BLYP predicts that the (100) facet of SrZn2InGa [Imm2] (8.7-Å-thick slab) has a work function of 2.62 eV.

r²SCAN+D3(BJ) gives the (100) facet of ScHfIr2 [I4/mmm] (6.6-Å-thick slab) a work function of 4.31 eV.

DFT (r2SCAN) predicts that the (110) facet of OsAl [Pm-3m] (6.4-Å-thick slab) has a work function of 4.87 eV.

BEEF-vdW predicts that the (100) facet of Ti2NbAl5 [I4/mmm] (9.8-Å-thick slab) has a work function of 4.37 eV.

DFT (r2SCAN) gives the (010) facet of PdIn2 [Fddd] (12.3-Å-thick slab) a work function of 4.06 eV.

DFT-LDA predicts that a (010) film of Ca2AlSi (about 11 Å thick (on the ordered crystal's own axes), with Li for the outermost Ca) has a work function of 3.76 eV.

r²SCAN+SOC gives the (010) facet of RuRhPtAl3 [Amm2] (6.2-Å-thick slab) a work function of 4.87 eV.

HSE03 gives the (110) facet of MnCo5 [P4/mmm] (5.2-Å-thick slab) (remark: doubtful) a work function of 4.17 eV.

r²SCAN+rVV10 predicts that the (11-20) facet of Cr2Mn [P-3m1] (9.8-Å-thick slab) has a work function of 5.07 eV.

DFT (r2SCAN) gives the (100) facet of PdNiAu6 [I4/mmm] (4.0-Å-thick slab) (remark: doubtful) a work function of 5.30 eV.

HSE06+D3(BJ) gives a sheet of TaWS3Se [Cm] (2 layers) (remark: doubtful) a work function of 6.08 eV.

DFT (PBEsol) gives the (100) facet of GaAlAs2 [Imm2] (3.7-Å-thick slab) a work function of 5.46 eV.

hybrid DFT (HSE06) gives the (110) surface of ZrAg2In [P4mm] (9.0 Å film) a work function of 4.00 eV.

DFT (r2SCAN) predicts that a (110)-cut slab of Ag3Cu (t_film ≈ 8 Å, surface ∥ parent {100}_cubic, outermost Ag → Cd) (remark: doubtful) has a work function of 4.13 eV.

DFT (r2SCAN) predicts that the (11-20) facet of LaYCu2Si2 [P-3m1] (4.1-Å-thick slab) (remark: doubtful: the cells may differ in a second way, such as a distortion that only some of them made, so their differences needn't come from the stated change) has a work function of 2.97 eV.

hybrid DFT (HSE06) predicts that the (101) facet of Ag9Cu [P4/mmm] (11.3-Å-thick slab) (remark: doubtful) has a work function of 4.07 eV.

DFT (r2SCAN) predicts that the (11-20) facet of MgPt2Zn2Ga2 [R-3m] (6.5-Å-thick slab) has a work function of 4.45 eV.

HSE12s predicts that the (001) facet of VGe2O6 [C2/c] (10.4-Å-thick slab) (remark: doubtful: this k-mesh is coarse for a metal) has a work function of 6.75 eV.

rev-vdW-DF2 gives a two-dimensional (2D) nanosheet of SnMoSe3Te [Pm] (2-layer) (remark: doubtful) a work function of 5.50 eV.

HISS gives the (110) surface of MnFeNiGa [F-43m] (4.0 Å film) (remark: doubtful) a work function of 4.10 eV.

vdW-DF-cx predicts that the (111) facet of MnIr3 [Pm-3m] (6.5-Å-thick slab) has a work function of 4.97 eV.

MS-B86bl gives a two-dimensional (2D) nanosheet of TaCoTe5 [Cmcm] (number of layers: 1) a work function of 4.80 eV.

rMS-RPBEl gives the (010) facet of Ti5As2S [Pbam] (15.1-Å-thick slab) a work function of 3.49 eV.

DFT (PBEsol) predicts that the (11-20) facet of Nb4AlGeC2 [P-6m2] (6.3-Å-thick slab) has a work function of 3.83 eV.

DFT (r2SCAN) gives the (100) facet of Ca2Ir2Ni [Immm] (8.7-Å-thick slab) a work function of 3.25 eV.

DFT (r2SCAN) predicts that Bi substituting for Se (next to 3 Sn) in a sheet of Sn3TeSe8 (1 in 24) (remark: doubtful) has a work function of 5.85 eV.

hybrid DFT (HSE06) gives the (110) surface of MgNbCo2 [P4/mmm] (6.4 Å film) (remark: doubtful) a work function of 4.30 eV.

v2-sregTM gives the (10-10) facet of Hf2GaN [P63/mmc] (13.8-Å-thick slab) a work function of 4.03 eV.

hybrid DFT (HSE06) predicts that the (100) facet of PtCu2Al [I-4m2] (7.5-Å-thick slab) has a work function of 4.56 eV.

vdW-DF3-opt1 predicts that the (010) facet of La5PAs4 [Immm] (9.1-Å-thick slab) has a work function of 3.83 eV.

DFT (r2SCAN) predicts that a neutral Rh vacancy in a sheet of Nb2RhS6 (supercell of 45 atoms) has a work function of 6.18 eV.

HSEsol predicts that the (001) surface of Au6Ag5In [Immm] (18.2 Å film) has a work function of 4.58 eV.